Formula  Symmetry  Case  Method  Remark  Surface energy [J/m^2]
ordered Mg₀.₂₅Zn₀.₇₅Se₀.₂₅Te₀.₇₅  Cm, no. 8  (010) facet, 6.4 Å slab  r2SCAN meta-GGA  -  0.30
Zr6FeCo5  Cmmm  (010) surface, 6.7 Å film  HSE06 hybrid DFT  doubtful: it includes the strain energy of another functional's geometry  2.12
CdHg₂Te₃  I-4m2, no. 119  (100) facet, 4.6 Å slab  GGA-PBEsol  -  0.17
CrIr₅  P-62m, no. 189  (10-10) facet, 12.2 Å slab  SevenNet-l3i5 (machine-learned potential)  -  3.16
Mn₃Ga₂Al  Cmmm, no. 65  (100) facet, 5.7 Å slab  r2SCAN meta-GGA  -  1.38
ordered CoNiGe₀.₅Si₁.₅  Fmm2, no. 42  (110) facet, 11.0 Å slab  HSE06 hybrid DFT  doubtful: it includes the strain energy of another functional's geometry  1.07
Mg₅La₂Sc  I4/mmm, no. 139  (100) facet, 10.0 Å slab  MACE-MPA-0 (machine-learned potential)  -  0.71
YNbSi  I4/mmm, no. 139  (100) facet, 7.9 Å slab  DFT-LDA  doubtful: it includes the strain energy of another functional's geometry  2.02
CsKSiH₆  F-43m, no. 216  (110) facet, 8.6 Å slab  PBEsol+D3(BJ)  doubtful: it includes the strain energy of another functional's geometry  0.35
Au8InSn2  C2/m  (100) surface, 7.4 Å film  r2SCAN meta-GGA  doubtful: it includes the strain energy of another functional's geometry  0.42
SrPdGa₂  R-3m, no. 166  (10-10) facet, 9.9 Å slab  r2SCAN meta-GGA  doubtful: it includes the strain energy of another functional's geometry  1.03
TaMo₁₀  C2/m, no. 12  (110) facet, 4.1 Å slab  rev-vdW-DF2  doubtful: it includes the strain energy of another functional's geometry  3.33
MgPbF6  R-3  (11-20) surface, 10.6 Å film  GGA-PBEsol  -  0.63
Sc₂ZrN₂  R-3m, no. 166  (11-20) facet, 8.0 Å slab  r2SCAN meta-GGA  -  2.16
Y2LuScO6  P21/c  (010) surface, 8.2 Å film  GGA-PBEsol  -  1.38
GaAl₂P₃  P31m, no. 157  (10-10) facet, 17.3 Å slab  optB88-vdW  doubtful: it includes the strain energy of another functional's geometry  0.95
ordered Cd₀.₈Zn₀.₂S₀.₂Se₀.₈  R3m, no. 160  (11-20) facet, 8.4 Å slab  DFT-LDA  doubtful: it includes the strain energy of another functional's geometry  0.42
K₂HgCl₄  C2/m, no. 12  (010) facet, 4.2 Å slab  r2SCAN meta-GGA  -  0.13
Na2PtSe2  Cmc21  (100) surface, 5.6 Å film  MACE-MPA-0 (machine-learned potential)  -  0.88
TiNi2Si3  I4/mmm  (101) surface, 7.3 Å film  HSE06 hybrid DFT  doubtful: it includes the strain energy of another functional's geometry  1.94
SrLaAsS  R3m  (11-20) surface, 6.5 Å film  MACE-MPA-0+D3(BJ) (machine-learned potential)  -  1.18
CsBr3  Pnma  (001) surface, 14.3 Å film  WC  doubtful: it includes the strain energy of another functional's geometry  0.08
Sr₂FeAuO₆  R-3, no. 148  (11-20) facet, 8.4 Å slab  r2SCAN meta-GGA  not the ground state  0.79
RhPdZnGa  F-43m, no. 216  (110) facet, 4.2 Å slab  r2SCAN meta-GGA  -  1.44